First-principles data

* Ba2BiAt (space group R-3m): r2SCAN+rVV10 formation energy from the elements -1.5 eV per atom
* Ag₇Te (space group Fm3̄m, no. 225): DFT-r2SCAN formation energy from the elements 0.1 eV per atom
* C₇H₁₀N₆O₈S (space group P1̄, no. 2): r2SCAN+rVV10 formation energy from the elements -0.3 eV per atom
* Hf₂Pd₉Al (space group P4/mmm, no. 123): DFT-r2SCAN formation energy from the elements -0.8 eV per atom